DFT results

ZrSiO4 (C2) by r2SCAN → a-axis lattice constant 9.606 angstrom, b 4.190 angstrom, lattice parameter c 9.759 angstrom, interaxial angle β in the conventional cell 94.98 deg
cubic perovskite BaSnO$_{3}$, vanadium substituting for Sn, 1 in every 8 substituted by PBE → a-axis lattice constant 4.156 angstrom, mean dopant–neighbour distance over the 6 closest atoms 1.996 angstrom, relative change in volume per atom -1.597 %